Within LAK on r2SCAN geometries, an O atom (bonded to 1 In, 1 Ga and 2 Zn; 3.85 Å from the defect) at an O vacancy holding one H (charge +1; as H on metal; the missing O was bonded to 1 In, 1 Ga and 2 Zn; nearest metals Ga at 1.9 Å, In at 2.2 Å, Zn at 2.3 Å, Zn at 2.5 Å and Zn at 3.6 Å) in amorphous InGaZnO4 (cooled at 270 K/ps) (remark: such values missed their lab check; a learned potential made the glass; includes a lasting rearrangement of the glass) is found to have a nuclear quadrupole coupling constant C_Q of ¹⁷O of -2.37 MHz.